First-principles data

* SrPbLa2Ni2Ru2O12 (space group R3): r2SCAN theoretical density 7.43 g/cm3, energy above the lowest-energy combination of other phases 8 meV/atom, atomization energy per atom 5.51 eV/atom
* ordered Mg$_{0.5}$Zn$_{0.5}$Se (space group R3m, #160): r2SCAN+rVV10 theoretical density 4.25 g/cm3, energy above the lowest-energy combination of other phases 25 meV/atom, atomization energy per atom 3.35 eV/atom
* Fe2Al (space group I4/mmm): r2SCAN theoretical density 6.19 g/cm3, energy above the lowest-energy combination of other phases 27 meV/atom, atomization energy per atom 4.51 eV/atom, density of states at the Fermi energy 0.41 per eV per atom
* Ag$_4$ZnAl$_3$ intermetallic (space group P$\bar{6}$m2, #187): r2SCAN theoretical density 7.40 g/cm3, energy above the lowest-energy combination of other phases 36 meV/atom, atomization energy per atom 2.98 eV/atom, density of states at the Fermi energy 0.27 per eV per atom